Computed values

MgRu3 in No. 164
functional: r2SCAN
net magnetic moment μ: 0.00 μB/atom

NdPtSn in No. 189
functional: r2SCAN
remark: 4f moments left out
net magnetic moment μ: 0.00 μB/atom